{"formula": "I4/mmm MoSi2(001) on P21/c TaON(11-1)", "xc": "r2SCAN+rVV10", "remark": "this method failed a lab check: work of separation", "work per unit area to separate the interface into two free surfaces [J m⁻²]": 2.11}